Calculated properties

With PET-OMAD, Reuss's bound at 300 K (on a structure that the potential relaxed and DFT didn't), we obtain for monoclinic WSbO5F in Cc, no. 9 a bulk modulus in the Reuss approximation at 300 K computed with a machine-learned force field of 89 GPa. With PET-OMat, Reuss's bound at 300 K, on a structure that the potential relaxed and DFT didn't, we obtain for rhombohedral W2UB6 in R-3m, no. 166 a bulk modulus in the Reuss approximation at 300 K computed with a machine-learned force field of 290.3 GPa. Calculations on Rb4I3Br in Pm-3m with a learned potential, Reuss's bound at 300 K, on a structure that the potential relaxed and DFT didn't yield a bulk modulus in the Reuss approximation at 300 K computed with a machine-learned force field of 11.8 GPa. Calculations on LuTh2H6 in I4/mmm with PET-MAD, Reuss's bound at 300 K (on a structure that the potential relaxed and DFT didn't) yield a bulk modulus in the Reuss approximation at 300 K computed with a machine-learned force field of 74 GPa.